Calculated properties

hybrid DFT (HSE06) predicts that AlAgCo$_{2}$ [P3m1] (uniaxial [1$\bar{1}$00] strain of +2%) has a computed band gap of 0.0 eV.

DFT (LDA) predicts that K2RbYI6 [R3] has a computed band gap of 3.5 eV.

HISS+SOC predicts that ordered AgGaS$_{0.5}$Te$_{1.5}$ [C2] (external pressure of 3 GPa) has a computed band gap of 1.9 eV.

DFT-PBEsol gives ordered Al$_{0.5}$In$_{0.5}$GaNAs [Pm] a computed band gap of 0.0 eV.